Calculated properties

The band of the symmetric N-H stretch of weakly hydrogen-bonded NH2 bonded to two Mo (one mode per cell) at the reacting site after the step NH3 → NH2* + H* (NH3 dissociates at a bond to H) on Mo(110) bearing 0.5 ML O at threefold hollow sites in a (2×1) arrangement (lateral cell size 1.1 nm²) was studied in PBEsol (remark: the product may have lower forms), where its avg. bond length (stretching bonds) equals 1.031 Å.
A Cl atom (bonded to Ta; Cl-Ta 2.32 Å; one of 4 alike) of intact adsorbed TaCl5 on SiO₂(101) (α-cristobalite, 4.9 F nm⁻²) (adsorbate coverage of 0.61 per nm²) was studied in PBEsol ΔSCF on r2SCAN+rVV10 geometries (remark: not checked against measurements), where its core-level Cl 2p3/2 binding-energy shift relative to Cl bonded to Ta in gaseous TaCl₅, a mean over 5 such atoms equals -0.94 eV.
Within DD-RSH-CAM, the point defect Pᵢ in zinc-blende aluminum arsenide [No. 216] (remark: the guest may have taken a host atom's site) is found to have a P–Al nearest-neighbour bond length for charge +3 of 2.42 Å.
Within transition-state theory on r2SCAN+rVV10 with PBEsol's prefactor, a single Mn atom adsorbed on Pd(100) (remark: this method missed its lab check on barriers; the slab's magnetism may be an artefact) is found to have a site-to-site jump frequency per path along the easiest direction at 25 °C of 0.59 s⁻¹, a site-to-site jump frequency per path along the easiest direction at 100 °C of 220 s⁻¹, a site-to-site jump frequency per path along the easiest direction at 250 °C of 190000 s⁻¹ and a site-to-site jump frequency per path along the easiest direction at 400 °C of 8.1e+06 s⁻¹.
Within rev-vdW-DF2, Ru(cyclo[C(CH2CH2)CHCHCHCH]) adsorbed on Al/Ru-terminated RuAl(110) (remark: this method missed its lab check) is found to have a formation energy E_f with respect to solid ruthenium and gaseous CH₄ and H₂ of 6.49 eV.
Within HISS, an O vacancy near the interface of Al2O3 on As-terminated GaAs(001) (1.8 Å into the amorphous Al2O3 from interface 1, the upper As-terminated (001) face of GaAs against Al2O3, at a site bonded to 3 Al) (remark: one site in one model; the same calculation in HSE06 missed its lab check) is found to have a U_eff (q = -1) of -0.01 eV.
wurtzite AlN with Sr on 12.5% of the cation sites and Zr on 12.5% of the cation sites (stress-free, one quasi-random Al36Sr6Zr6N48 cell, lowest unconstrained path found for polarization reversal in 48 formula units) was studied in HSE06 on r2SCAN+rVV10 geometries, where its theoretical E_g (at the transition state) equals 2.5 eV.
a regular As-As bond with an added O atom near the Al₂O₃/As-terminated In₀.₅Ga₀.₅As(001) interface (top interface Al₂O₃/In₀.₅Ga₀.₅As(001) with As termination, no. 1, 1.2 Å on the In₀.₅Ga₀.₅As side) was studied in HSE06 (remark: one site in one model; the passivant doesn't stay bonded at the defect; the defect moves or rebonds away from this site; includes a wider rearrangement of the stack; this method missed its lab check), where its E(0/-2) − E_V, with E_V of In₀.₅Ga₀.₅As equals 0.18 eV.